First-principles data

- BiAgGeTe3 (P2_1/m, No. 11): r²SCAN+rVV10 mean Bader charge (Ag) 0.11 e, mean Bader charge (Bi) 0.76 e, mean Bader charge (Ge) 0.42 e, mean Bader charge (Te) -0.43 e
- Rh5Y (P6/mmm, No. 191): r2SCAN meta-GGA mean Bader charge (Y) 1.85 e, mean Bader charge (Rh) -0.37 e
- CaCo2RhSi2 (Imma): r2SCAN meta-GGA mean Bader charge (Ca) 1.38 e, mean Bader charge (Co) -0.54 e, mean Bader charge (Rh) -0.92 e, mean Bader charge (Si) 0.31 e
- Ir3Rh2Cr4 (C2/m, No. 12): r2SCAN meta-GGA mean Bader charge (Cr) 0.91 e, mean Bader charge (Rh) -0.53 e, mean Bader charge (Ir) -0.86 e
- Au4BiSb (Amm2): r2SCAN meta-GGA mean Bader charge (Au) -0.35 e, mean Bader charge (Bi) 0.72 e, mean Bader charge (Sb) 0.66 e
- Gd3Mg2Au3In (Amm2): r2SCAN meta-GGA mean Bader charge (Gd) 1.52 e, mean Bader charge (Mg) 1.43 e, mean Bader charge (Au) -2.37 e, mean Bader charge (In) -0.31 e
- Zn3Au4Ca2 (Cmce, No. 64): r2SCAN meta-GGA mean Bader charge (Ca) 1.44 e, mean Bader charge (Au) -0.96 e, mean Bader charge (Zn) 0.32 e
- AmSr6O8 (Fm-3m, No. 225): r2SCAN meta-GGA mean Bader charge (Sr) 1.56 e, mean Bader charge (Am) 2.20 e, mean Bader charge (O) -1.44 e